Computed values

1. MgSc6SnN8 (space group P-42m), Bi substituting for Sn, 1 in 4: GGA-PBEsol ΔE_sub 2.30 eV